{"compound": "α-cristobalite SiO2(101) with 4.9 single silanols per nm²", "system": "band of the O-H stretch of weakly hydrogen-bonded OH bonded to Hf and Si (one mode per cell) at the reacting site after the step Ge-O-H* + Hf(NMe2)4 → Ge-O-Hf(NMe2)3* + HNMe2 (earlier: GeCl4 binds at O-H and loses Cl as HCl, then H2O replaces the grafted group's Cl with OH, releasing HCl (three times)), 1.6 nm² cell", "method": "DFT (PBEsol)", "remark": "the product may have lower forms", "bond length averaged over the stretching bonds [Å]": 0.983}